1. Br1 Te2 (space group Pnma), P on the Te site (P<sub>Te</sub>) (site 1 of 4), substituted fraction x = 1/32: r2SCAN+D3(BJ) lattice constant a 14.83 Å, lattice constant b 4.003 Å, lattice constant c 13.31 Å, mean distance from the doped site to its 4 nearest neighbours 2.843 Å, change in volume per atom -1.891 %
2. La2Zn2Al3 (space group Cmcm): r2SCAN formation energy -0.44 eV per atom
3. Hg2 Se2 Te3 Zn3 (space group Imm2): Stillinger-Weber (force field) shear modulus (Hill average) 21.56 GPa, Young's modulus (Hill average) 57.53 GPa, highest zone-centre vibration of the computed cell 313.9 cm⁻¹, energy of mixing from Zn5Se2Te3 and Hg5Se2Te3 in the Imm2 structure 8.434 meV/atom, Poisson's ratio (Hill average) 0.334, longitudinal speed of sound in a polycrystal 3.578 km/s
4. kesterite Cu2ZnSnSe4 (space group I-4), Pt substituting for Sn, 1 in 5: r2SCAN substitution energy 1.74 eV
5. Al1 C3 Ta2 Ti2 (space group P3m1): PBEsol bulk modulus 215 GPa
6. In1 Se3 Y1(100) surface (space group P2<sub>1</sub>/m), 13.9 Å thick layer: HSE12 ionization potential 6.36 eV
7. Pb6 S5 Te1 (space group P-3m1), Sb on the S site (Sb<sub>S</sub>) (site 2 of 3), substituted fraction x = 1/15: PBEsol (remark: doubtful) net spin moment of the cell 0.365 μB, largest spin moment on one atom 0.041 μB
8. Ca5 O14 Sr1 V4 (space group Amm2): PBEsol density of states within about 0.4 eV of the Fermi level 0.286 states/eV per atom
9. Zr5Sb3Se (space group P63/mcm), neutral Se interstitial, 36-atom cell: OFR2 density of states within about 0.4 eV of the Fermi level 0.575 states/eV per atom
10. Li2 Nb1 O3 (space group C2/m), Cd on the Li site (Cd<sub>Li</sub>) (site 3 of 3), substituted fraction x = 1/12: r2SCAN net spin moment of the cell 1 μB, largest spin moment on one atom 0.121 μB
11. Y4PdCu2Zn, (11-20) film, about 7 Å thick ({110} on the underlying cubic axes), with Au for the outermost Cu: PBEsol density of states within about 0.2 eV of the Fermi level 0.847 states/eV per atom
12. TaNb6MoC4 (space group P3m1), neutral Mo vacancy, 48-atom cell, from the pure elements: r2SCAN+SOC (remark: doubtful: it includes the strain energy of another functional's geometry) formation energy 4.13 eV